Q: What does MS-PBEl give for the (110) surface of InGaSb2 [I-42d] (6.7 Å film) (remark: doubtful: it includes the strain energy of another functional's geometry)?
A: The surface energy γ is 0.44 J/m².

Task: estimate the MACE-MPA-0 (machine-learned potential) result for a neutral Mg vacancy (12-fold site) in BaMg6Ga4 [P-6m2] (33-atom cell, from the pure elements).
Answer: defect formation enthalpy ΔHf 0.63 eV

Q: What does r2SCAN+SOC give for TaMo3 intermetallic [P4/nmm, #129]?
A: The near-Fermi-level density of states (DOS, window half-width ≈ 0.2 eV) is 0.383 states/eV per atom.

Task: estimate the HSE06 hybrid DFT result for Al3 As1 Ga1 N3(11-20) [P3m1, #156] (thickness t = 6.5 Å) (remark: doubtful: it includes the strain energy of another functional's geometry).
Answer: surface energy γ 0.64 J/m²

Q: What does HSE06 hybrid DFT give for a (101) slab of HfTa4Nb5 intermetallic [P4/mmm, #123] (thickness t = 9.7 Å)?
A: The theoretical Eg is 0.00 eV.

Task: estimate the HSE06 hybrid DFT result for neutral V_{S} (site 4 of 4) in Ca1 Ge3 S4 [Pm, #6] (supercell of 32 atoms).
Answer: theoretical widest band gap in the vicinity of the Fermi level 0.892 eV and theoretical E_LUMO − E_HOMO 0.892 eV

Q: What does HSE06 hybrid DFT give for Sn_{Mg} in Mg3RhPd2Ga3 intermetallic [P-62m, #189] (1 of 9 replaced)?
A: The substitutional energy is 0.35 eV.

Q: What does HSEsol give for Sr2SnS3 [C2/c]?
A: The theoretical lowest direct bandgap is 2.607 eV.

Task: estimate the HSE06 hybrid DFT result for a (110) slab of MgPtIn intermetallic [F-43m, #216] (thickness t = 6.7 Å) (remark: doubtful: it includes the strain energy of another functional's geometry).
Answer: surface energy γ 0.95 J/m²

Q: What does r2SCAN meta-GGA give for Ge2 Sb1 Te4 [C2/m, #12]?
A: The formation enthalpy is 0.00 eV per atom.

Task: estimate the DFT-LDA result for the (100) surface of BeZn3S4 [I-42m] (5.2 Å film) (remark: doubtful: it includes the strain energy of another functional's geometry).
Answer: surface energy γ 1.68 J/m²

Task: estimate the MACE-MPA-0 (machine-learned potential) result for neutral Cu_{Sc} (6-fold site) in cesium scandium copper telluride CsSc3Cu2Te6 [C2/m, #12] (36-site supercell, all Δμ = 0 relative to the elemental phases).
Answer: defect formation enthalpy ΔHf 3.75 eV

Task: estimate the r2SCAN+SOC result for the (11-20) surface of Ca2LaN2 [R-3m] (3.7 Å film).
Answer: workfunction 1.82 eV

Q: What does DFT (PBEsol) give for a (001) slab of EuIrSn2 intermetallic [Cmcm, #63] (thickness t = 11.2 Å)?
A: The average nearest-neighbor distance ⟨dNN⟩ is 2.774 Å, the extent of the slab's atomic coordinates along the surface normal is 10.32 Å and the shortest interatomic contact is 2.672 Å.

Task: estimate the HISS result for the (110) surface of TaMn4Al3 [P4/mmm] (8.5 Å film).
Answer: theoretical Eg 0.00 eV

Q: What does DFT (PBEsol) give for Ga substituting for Al (site 4 of 6) in Co7Al12 [P-1] (1 in 24)?
A: The near-Fermi-level density of states (DOS, window half-width ≈ 0.4 eV) is 0.603 states/eV per atom.